DFT results

Sc2NbSi2 [P4/mbm]
functional: r2SCAN
mean Bader charge on scandium atoms: 1.50 e
mean Bader charge on niobium atoms: 0.15 e
mean Bader charge on silicon atoms: -1.57 e

AcPbKO$_3$ [P2$_1$/m, No. 11]
functional: r2SCAN+rVV10 shifted to the HSE06 gap
E$_{onset}$ (direct absorption, α = 1/μm): 3.35 eV
calculated absorption onset relative to the band gap: 0.22 eV
E$_{onset}$ (direct absorption, α = 10/μm): 4.37 eV
absorption coefficient at 589 nm from direct transitions: 0.00 per μm
ideal solar cell efficiency η (thickness L = 0.5 μm, direct absorption): 1.7 %

CrCa$_2$F$_6$ [P2$_1$/c, No. 14]
functional: r2SCAN+U shifted to the HSE06 gap
E$_{onset}$ (direct absorption, α = 1/μm): 5.86 eV
calculated absorption onset relative to the band gap: 1.87 eV
E$_{onset}$ (direct absorption, α = 10/μm): 9.35 eV
absorption coefficient at 589 nm from direct transitions: 0.00 per μm
ideal solar cell efficiency η (thickness L = 0.5 μm, direct absorption): 0.0 %

BaCaGeSe4 [P21/m]
functional: r2SCAN+rVV10
conduction-band effective mass along b: 0.47 mₑ
electron effective mass along a direction 4° from [101]: 0.80 mₑ
electron effective mass along a direction 18° from [10$\bar{1}$]: 2.8 mₑ

CeK$_2$I$_4$Cl$_2$ [C2/m, No. 12]
functional: r2SCAN+rVV10
principal EFG component V$_{zz}$ at the K site: -1.15 ×10²¹ V/m²
(V$_{xx}$ − V$_{yy}$)/V$_{zz}$ at the K site: 0.02
magnitude of e²qQ/h at the K site: 1.68 MHz
highest pure quadrupole resonance frequency of potassium: 0.840 MHz
principal EFG component V$_{zz}$ at the Ce site: -11.4 ×10²¹ V/m²
(V$_{xx}$ − V$_{yy}$)/V$_{zz}$ at the Ce site: 0.09

Fe$_2$Ba$_2$NaN$_3$ [C2/c, No. 15]
functional: r2SCAN
principal EFG component V$_{zz}$ at the Na site: -3.97 ×10²¹ V/m²
(V$_{xx}$ − V$_{yy}$)/V$_{zz}$ at the Na site: 0.10
magnitude of e²qQ/h at the Na site: 9.99 MHz
highest pure quadrupole resonance frequency of sodium: 5.01 MHz
principal EFG component V$_{zz}$ at the Ba site: -13.2 ×10²¹ V/m²
(V$_{xx}$ − V$_{yy}$)/V$_{zz}$ at the Ba site: 0.38

C$_{20}$H$_{40}$CoN$_4$O$_{12}$ [P$\bar{1}$, No. 2]
functional: r2SCAN+rVV10
net magnetization: 0.04 μB per atom

Zn$_4$HfSc [Pmmm, No. 47]
functional: r2SCAN
number of electrons in occupied 3d states per Sc atom: 2.2
occupied Sc 3d band center relative to the Fermi level: -1.66 eV
number of electrons in occupied 5d states per Hf atom: 3.7
occupied Hf 5d band center relative to the Fermi level: -1.95 eV
number of electrons in occupied 3d states per Zn atom: 9.9
occupied Zn 3d band center relative to the Fermi level: -7.33 eV